Computed values

According to r²SCAN+rVV10, the reaction Hf(OtBu)4 → C16H35HfO4* + H* (by C-H scission; Hf(OtBu)4 = tetrakis(tert-butoxo)hafnium) at a full inhibitor layer of bis(dimethylamino)dimethylsilane (bound by SiMe2(NMe2)2 → SiC4H12N* + C2H6N*; 1.3 per nm²) on pristine W(110) (simulation cell cross-section 1.48 nm²) (remark: the inhibitors move aside, over an unknown barrier) has a reacting C-H distance at the transition state of 1.56 Å, a reacting H-W distance at the transition state of 2.20 Å and a reacting C-W distance at the transition state of 3.59 Å.